Simulation summary

formula & symmetry & case & functional & remark & result \\
\hline
YB2C2 & P4/mbm & Sc substituting for Y, 1 in 8 & DFT-PBEsol & - & substitution energy 0.56 eV \\
rhombohedral CsAsF6 & R-3 & - & MS2 & - & calculated band-gap energy 6.26 eV \\
SrSi2 & P4332 & (001) surface, 4.9 Å film & DFT-PBEsol & doubtful: it includes the strain energy of another functional's geometry & E_surf 0.92 J/m2 \\
In2AlGaSe2Te2 & Pm & sheet, 2 layers & HSE06@PBE & - & calculated smallest direct gap 1.493 eV \\
monoclinic ordered SnS0.5Se1.5 & Cm & two-dimensional structure, N = 3 layers & HSE06@PBE & - & calculated band-gap energy 1.37 eV \\
orthorhombic lead tin oxide PbSn3O4 & Pmm2 & two-dimensional structure, N = 2 layers & DFT (LDA) & - & cleavage energy 0.50 J/m2 \\
tetragonal yttrium cobalt germanide YCo2Ge2 & I4/mmm & point defect Pd(Co), 1 in every 10 substituted & DFT-PBEsol & - & cell parameter a 3.926 angstrom; lattice parameter c 10.06 angstrom; average bond length at the dopant site (4 nearest neighbors) 2.432 angstrom; volume change per atom 1.610 % \\
alpha-Pt2Si & - & (101) face, t_film = 6.6 Å & DFT-PBEsol & - & E_surf 1.49 J/m2 \\